Calculated properties

Task: estimate the PBE result for monoclinic Ga7Cd3Mn2 (space group C2/m).
Answer: volume 19.2 Å³ per atom

Q: What does WC give for rhombohedral FeAlBi2O6 (space group R3) (remark: not the ground state)?
A: The volume is 11.7 Å³ per atom.

Q: What does SevenNet-0 (machine-learned potential) give for W2Co2CS (space group Pmn21)?
A: The volume is 11.7 Å³ per atom.

Q: What does PET-OMAD-S (machine-learned potential) give for Hf3NbN4 (space group R-3m) (-2% biaxial strain in the (0001) plane)?
A: The volume is 10.9 Å³ per atom.